DFT results

a single Ti adatom on α-cristobalite SiO2(101) with 4.9 F per nm², unreacted with the surface by r²SCAN+rVV10 (remark: this method missed its lab check; rests on an intact structure that is metastable against reacting with the surface) → adatom binding energy E_b, free-atom reference (positive = bound) 0.25 eV
the gas-phase dissociative ionization e⁻ + BH2(OH2) → BH2⁺ + H2O + 2 e⁻ by r²SCAN-D4//ωB97X-D3(BJ) (remark: not checked against measurements; the neutral has a lower form) → reaction threshold energy from thermochemistry at 0 K 9.21 eV
the reaction Ti(CH3)Cl3* + Si* → Ti(CH3)Cl2* + SiCl* on Si-terminated C49-TiSi2(021) (axes a < c < b) by rev-vdW-DF2 (remark: this method missed its lab check) → energy barrier measured from the isolated adsorbed reactants 0.42 eV
C in place of one Si atom in the top plane of the Si-terminated MnP-type RhSi(011) surface, axes b < a < c by rev-vdW-DF2 (remark: this method missed its lab check on pure metals) → formation energy of substitutional C at the Si site with respect to CH4(g) − 2 H2(g) and Si(s) 4.05 eV, E_segr from a like site at 4.2 Å depth to this site (negative if exothermic) -0.84 eV